Calculated properties

When K3Na3PbI8 [R-3m] is calculated with r2SCAN+rVV10, the nearest neighbours (Na–I) is 3.22 Å, the nearest neighbours (Pb–I) is 3.25 Å and the nearest neighbours (K–I) is 3.46 Å.
We ran r2SCAN+rVV10 on AgGe₃Te₄ [Imm2] and found that its nearest neighbours (Ge–Te) is 2.76 Å and its nearest neighbours (Ag–Te) is 2.92 Å.
When Al₃CuY₃Ge₂ [P6̄2m] is calculated with DFT (r2SCAN), the nearest neighbours (Cu–Al) is 2.63 Å, the nearest neighbours (Al–Ge) is 2.76 Å and the nearest neighbours (Y–Cu) is 2.82 Å.
When C₁₄H₁₀O₂N₂Cl₂ [P1̄] is calculated with r2SCAN+rVV10, the nearest neighbours (H–N) is 1.02 Å, the nearest neighbours (C–H) is 1.08 Å, the nearest neighbours (C–O) is 1.24 Å, the nearest neighbours (C–C) is 1.39 Å and the nearest neighbours (C–Cl) is 1.74 Å.
When NbTiSbO₆ [P1̄] is calculated with DFT (r2SCAN), the nearest neighbours (Ti–O) is 1.78 Å, the nearest neighbours (Nb–O) is 1.81 Å and the nearest neighbours (Sb–O) is 2.00 Å.
When Ba12Zn6Al [Im-3] is calculated with DFT (r2SCAN), the nearest neighbours (Zn–Zn) is 2.53 Å, the nearest neighbours (Ba–Zn) is 3.41 Å and the nearest neighbours (Ba–Al) is 4.08 Å.
We ran r2SCAN+rVV10 on AgSBr [C2/m] and found that its nearest neighbours (S–S) is 1.97 Å, its nearest neighbours (Ag–S) is 2.53 Å and its nearest neighbours (Ag–Br) is 2.67 Å.
We ran DFT (r2SCAN) on PbAu₅K₃ [Imma] and found that its nearest neighbours (Au–Pb) is 2.72 Å, its nearest neighbours (Au–Au) is 2.76 Å and its nearest neighbours (K–Au) is 3.36 Å.
When Cr₃O₈ [Pnnm] is calculated with r2SCAN+U, the nearest neighbours (Cr–O) is 1.55 Å.
We ran r2SCAN+U on FeTiO3 [P1] and found that its nearest neighbours (Ti–O) is 1.86 Å and its nearest neighbours (Fe–O) is 2.03 Å.
When La₂PbCl₈ [C2/m] is calculated with r2SCAN+rVV10, the nearest neighbours (La–Cl) is 2.83 Å and the nearest neighbours (Pb–Cl) is 2.91 Å.
When GdKCs₂Br₆ [Fm3̄m] is calculated with r2SCAN+rVV10, the nearest neighbours (Gd–Br) is 2.79 Å, the nearest neighbours (K–Br) is 3.05 Å and the nearest neighbours (Cs–Br) is 4.14 Å.